First-principles data

According to LC-ωPBE, AgHg₂InTe₂Se₂ (#42) has a ΔE_mix vs. I-42m AgHg₂InSe₄ and I-42m AgHg₂InTe₄ of 13.71 meV/atom.